SrZn2F6 (#162)
functional: r2SCAN
ΔHf: -3.13 eV/atom